Crystal & Symmetry & Case & Functional & Remark & Result \\
\hline
In$_{4}$GaAs$_{5}$ & Imm2 & -1% [100] uniaxial strain & PET-OMAD-S (machine-learned potential) & - & volume 27 Å³ per atom \\
NaBaAs & P6$_{3}$/mmc & - & DFT (r2SCAN) & - & formation energy -0.9 eV per atom \\
Hf$_{2}$TiS$_{5}$Se & Cm & - & DFT (r2SCAN) & doubtful & mean electron effective mass 0.68 electron masses \\
C49-titanium disilicide & - & - & DFT (r2SCAN) & - & longest distance from Ti to its first shell of neighbours 2.806 Å \\
ZrRhPdCu & Pmmm & - & DFT (PBEsol) & - & formation energy -0.6 eV per atom \\
NbNi2Sn & Fm-3m & - & DFT (LDA) & - & formation energy -0.3 eV per atom \\
BiIn$_{2}$SbTe$_{6}$ & Cm & - & HSE06+D3(BJ) & - & formation energy -0.3 eV per atom \\
silver aluminium sulfide & P3m1 & (10-10) biaxial strain, ε$_{∥}$ = +1%, ε$_{⊥}$ = 0 & DFT (PBEsol) & without LO-TO splitting & highest zone-center phonon frequency 436 cm⁻¹ \\
Hf$_{2}$GaC & P6$_{3}$/mmc & - & DFT (LDA) & - & density of states within about 0.2 eV of the Fermi level 0.299 states/eV per atom \\
Sr4As2BrI & R-3m & - & r2SCAN0+SOC & - & calculated band gap 2.9 eV \\
Zr3Ti3MnCo2Pd3 & Cmm2 & - & DFT (r2SCAN) & - & density 8.091 g/cm³; mean distance to the nearest neighbour 2.602 Å; lattice constant a 4.195 Å; lattice constant b 12.58 Å; lattice constant c 7.071 Å; mean distance from Co to its 4 nearest neighbours 2.481 Å \\
LiRu$_{2}$Si & Fm-3m & same cell size and shape as LiCo$_{2}$Si & DFT (PBEsol) & without LO-TO splitting & highest zone-center phonon frequency 652 cm⁻¹ \\
Mo5RuCuAl & Pmm2 & - & DFT (r2SCAN) & - & density of states within about 0.2 eV of the Fermi level 0.540 states/eV per atom \\
Zr$_{2}$TaSe$_{4}$Te$_{2}$ & C2/m & - & DFT (r2SCAN) & - & volume 28 Å³ per atom \\
LiTiPdIn & F-43m & - & PBEsol on HSE06 bands + SOC & - & electron mobility at 300 K (mean over directions) 46.19 cm²/(V s); hole mobility at 300 K (mean over directions) 61.51 cm²/(V s) \\
InSb$_{3}$Se$_{3}$Te$_{3}$ & Pm & - & hybrid DFT (HSE06) & - & calculated smallest direct gap 0.989 eV \\